DFT results

According to optB88-vdW//rev-vdW-DF2, the reaction Ru(CO)4* → Ru(CO)3* + CO* on Ru(0001) precovered with 9.8 H per nm² (1.02 nm² cell) (remark: the same calculation in rev-vdW-DF2 missed its lab check on clean surfaces' barriers) has a TS energy vs. gas-phase reactant of -3.27 eV. According to PBEsol on HSE06 geometries, $\mathrm{Tc_{Zr}}$ in monoclinic zirconia in P2$_{1}$/c, monoclinic (charge -3, spin 1, about C1 symmetry, nucleus: Zr with 7 O at 2.13 to 2.30 Å and 1 Tc at 2.71 Å, 2.71 Å from the atom with the most spin) (remark: hardly checked against measurements for such a metal; this charge is never the stable one; the ground state is unsure; the isotropic part is numerically unsure by about 3 MHz; the isotropic part lacks core polarization) has a ⁹¹Zr isotropic hyperfine coupling constant of -1.53 MHz. According to r²SCAN-D4/SMD//B3LYP-D4, the aqueous cleavage of the Al-N bond of AlCl2(H2O)-NH2 (a cluster model of AlN) by water (3 further explicit waters, in pure water, hydrolysis) (remark: this method missed its lab check; the change with temperature is unreliable; the metal has fewer neighbors than in many solids, so may react far more easily than its film; the metal may hold too few waters; ωB97M-V's barriers on metals are below measured ones) has a log₁₀(k$_{TST}$/s⁻¹) per bond (pure H₂O, 80 °C) of 7.5 and a log₁₀(k$_{TST}$/s⁻¹) per bond (pure H₂O, 160 °C) of 7.2. At the B3LYP-D4/C-PCM level, Si-N bond breaking by 2 HF (aqueous, Si3N4 cluster model Si(OH)F$_{2}$-NHSiH$_{3}$) (reactants plus 3 explicit H2O, preformed etchant complex conc. 1 M, associative mechanism) (remark: this method missed its lab check; ωB97M-V's Si-N barriers are far below those from measured etch rates) shows a free energy rise between the two structures that determine the ωB97M-V barrier (25 °C) of 42.5 kJ/mol.